First-principles data

(2×1)-O/W(110) with 1/2 ML of O at 3-fold sites, reaction Hf(NMe2)4 → C8H23HfN4* + H* (by C-H scission, on the surface's metal atoms; Hf(NMe2)4 = tetrakis(dimethylamido)hafnium) at a full inhibitor layer of aniline (bound by aniline → C6H6N* + ½ H2; 3.5 per nm²), at a gas pressure of 10 Pa, in a 1.70 nm² simulation cell by transition-state theory on optB88-vdW//r2SCAN+rVV10 (remark: not checked against measurements; with estimated vibrations) => Arrhenius activation energy of the reaction from the adsorbed state (250 °C) 1.72 eV, log10 of the rate constant of the reaction from the adsorbed state in s⁻¹ (250 °C) -8.5, log10 of the reaction probability per collision (250 °C) -20.9
clean (100)-oriented TiN surface, reaction [C11H19O2]* + Mo(CO)6 → [C11H19O2]Mo(CO)5* + CO at a full inhibitor layer of 2,2,6,6-tetramethyl-3,5-heptanedione (enol) (bound by Hthd → C11H19O2* + ½ H2; 1.7 per nm²), less one molecule per cell,, 1.78 nm² supercell by r2SCAN+rVV10 (remark: not checked against measurements; a lower path may exist; from a constrained structure, not a true saddle; its electronic state is in doubt) => transition-state energy (relative to the separated reactants) 2.24 eV, activation barrier (from the adsorbed state) 3.91 eV
amorphous HfO2 surface bearing 6.7 OH groups per nm², reaction [C7H17NO2Si]H* + Hf(NMe2)4 → [C7H17NO2Si]Hf(NMe2)3* + HNMe2 (Hf(NMe2)4 = tetrakis(dimethylamido)hafnium) at a full inhibitor layer of (3-aminopropyl)triethoxysilane (bound by APTES + H* → SiC7H18NO2* + C2H6O; 1.7 per nm²), at a gas pressure of 10 Pa, in a 1.19 nm² simulation cell by transition-state theory on r2SCAN+rVV10 (remark: not checked against measurements; one patch of a glass that a learned potential made; with estimated vibrations) => log10 of the net rate per site in s⁻¹, ignoring competing reactions (150 °C) -1.1, log10 of the net rate per site in s⁻¹, ignoring competing reactions (250 °C) -2.3, log10 of the net rate per site in s⁻¹, ignoring competing reactions (350 °C) -3.1
clean (110) facet of Mo, reaction [C4H9S]* + MoO2Cl2 → Cl* + [C4H9S]MoO2Cl* at a full inhibitor layer of butanethiol (bound by BuSH → C4H9S* + ½ H2; 5.9 per nm²), less one molecule per cell,, at a gas pressure of 10 Pa, in a 1.54 nm² simulation cell by transition-state theory on rev-vdW-DF2//r2SCAN+rVV10 (remark: not checked against measurements; from a constrained structure, not a true saddle; the adsorbed precursor is ionized, so this holds only at about one per cell; the top may be a constrained point on the way into the layer; the top of the way in, as none of the reaction's own was located; with estimated vibrations) => log10 of the net rate per site in s⁻¹, ignoring competing reactions (250 °C) -2.3, log10 of the net rate per site in s⁻¹, ignoring competing reactions (400 °C) -1.9, log10 of the net rate per site in s⁻¹, ignoring competing reactions (550 °C) -1.6
dried amorphous SiO2, with strained, exposed Si and 1.4 free OH per nm², reaction Ru(EtCp)2 → RuC14H17* + H* (Ru(EtCp)2 = bis(ethylcyclopentadienyl)ruthenium) at a full inhibitor layer of butanethiol (bound by BuSH → C4H9S* + H*; 0.7 per nm²), 1.45 nm² cell, gas at 10 Pa by transition-state theory on ωB97M-V//r2SCAN+rVV10 (remark: not checked against measurements; from a constrained structure, not a true saddle; one patch of a glass that a learned potential made; the product can fall back, so it assumes a further step that takes 1 s; the slab has a lower form; with estimated vibrations) => log10 of the net rate per site in s⁻¹, ignoring competing reactions (150 °C) -18.9, log10 of the net rate per site in s⁻¹, ignoring competing reactions (250 °C) -17.2, log10 of the net rate per site in s⁻¹, ignoring competing reactions (350 °C) -17.0
bare Cu(111), reaction Mn(iPr-amd)2 → Mn(iPr-amd)* + iPr-amd* (Mn(iPr-amd)2 = bis(N,N'-diisopropylacetamidinato)manganese), 1.48 nm² cell by rev-vdW-DF2//r2SCAN+rVV10 (remark: r2SCAN+rVV10 missed its lab check on barriers; crowded by its periodic images; from a constrained structure, not a true saddle; the adsorbed molecule has a nearly broken bond) => activation barrier (from the adsorbed state) 0.21 eV
clean (10-10) facet of Ru, MoO2Cl2 adsorbed on a full inhibitor layer of (dimethylamino)trimethylsilane (bound by SiMe3(NMe2) → SiC5H14N* + ½ H2; 2.2 per nm²), less one molecule per cell,, 0.92 nm² supercell by r2SCAN+rVV10 (remark: not checked against measurements; r2SCAN+rVV10's magnetism here may be an artefact) => molecular adsorption energy (negative if bound) -4.07 eV